Computed values

GGA-PBEsol predicts that skutterudite Os4PrP12 has a calculated density of 8.098 g/cc, a ⟨dNN⟩ of 2.365 Å, an a-axis lattice constant of 8.053 Å and a mean bond length between the Pr site and its 20 nearest neighbours of 3.248 Å. In experiments on it, a = 8.071 Å (filled skutterudite).
GGA-PBEsol predicts that the indium aluminum gallium sulfide InAlGa2S6 (Cm) has a calculated density of 3.942 g/cc, a ⟨dNN⟩ of 2.318 Å, an a-axis lattice constant of 15.68 Å, a b lattice parameter of 3.679 Å, a cell length c of 7.069 Å and a ∠(a, c) of the conventional cell of 101.9 °.
PBE+D3(BJ) gives VSnS3Se (P3m1) a calculated density of 4.953 g/cc, a ⟨dNN⟩ of 2.509 Å, an a-axis lattice constant of 3.410 Å, a cell length c of 11.48 Å and a mean bond length between the Sn site and its 6 nearest neighbours of 2.636 Å.
GGA-PBE gives Mo2SiGe3 (Amm2) a calculated density of 8.128 g/cc, a ⟨dNN⟩ of 2.662 Å, an a-axis lattice constant of 4.675 Å, a b lattice parameter of 4.677 Å, a cell length c of 8.182 Å and a mean bond length between the Mo site and its 10 nearest neighbours of 2.704 Å.
GGA-PBEsol predicts that intermetallic Mo3Pt (Pm-3m) has a calculated density of 13.30 g/cc, a ⟨dNN⟩ of 2.773 Å, an a-axis lattice constant of 3.921 Å and a mean bond length between the Pt site and its 12 nearest neighbours of 2.773 Å.
GGA-PBEsol predicts that the vanadium tungsten oxide VWO5 (Pmc21) has a calculated density of 4.801 g/cc, a ⟨dNN⟩ of 1.777 Å, an a-axis lattice constant of 3.440 Å, a b lattice parameter of 5.450 Å, a cell length c of 11.61 Å and a mean bond length between the V site and its 5 nearest neighbours of 1.836 Å.
GGA-PBEsol gives the iridium ruthenium nickel silicide IrRuNi2Si4 (Pm) a calculated density of 8.498 g/cc, a ⟨dNN⟩ of 2.344 Å, an a-axis lattice constant of 5.483 Å, a b lattice parameter of 3.000 Å, a cell length c of 6.213 Å and a ∠(a, c) of the conventional cell of 90.55 °.
GGA-PBE predicts that the tin zinc oxide Sn3Zn2O5 (R-3m) has a calculated density of 6.803 g/cc, a ⟨dNN⟩ of 2.347 Å, an a-axis lattice constant of 3.326 Å, a cell length c of 43.34 Å and a mean bond length between the Sn site and its 6 nearest neighbours of 2.533 Å.
GGA-PBE gives the indium gold oxide InAuO (Cmme) a calculated density of 8.404 g/cc, a ⟨dNN⟩ of 2.156 Å, an a-axis lattice constant of 6.406 Å, a b lattice parameter of 8.476 Å, a cell length c of 4.772 Å and a mean bond length between the Au site and its 2 nearest neighbours of 2.033 Å.
GGA-PBE predicts that Pt3PO4F3 (R3) has a calculated density of 6.820 g/cc, a ⟨dNN⟩ of 1.818 Å, an a-axis lattice constant of 11.52 Å, a cell length c of 4.687 Å and a mean bond length between the Pt site and its 4 nearest neighbours of 2.056 Å.
GGA-PBEsol predicts that GeSb2Te4 (I-4m2) has a calculated density of 6.377 g/cc, a ⟨dNN⟩ of 2.969 Å, an a-axis lattice constant of 6.017 Å, a cell length c of 11.89 Å and a mean bond length between the Sb site and its 6 nearest neighbours of 3.019 Å. In experiments on GeSb2Te4 (stable, layered, R-3m), the density is 6.467 g/cm³ (calculated from lattice parameters).
PBE+D3(BJ) predicts that the zinc chloride ZnCl2 (R-3m) has a calculated density of 3.528 g/cc, a ⟨dNN⟩ of 2.469 Å, an a-axis lattice constant of 3.557 Å, a cell length c of 17.57 Å and a mean bond length between the Zn site and its 6 nearest neighbours of 2.469 Å. As measured, ZnCl2 (phase not stated) has a density of 2.9 g/cm³ (298 K).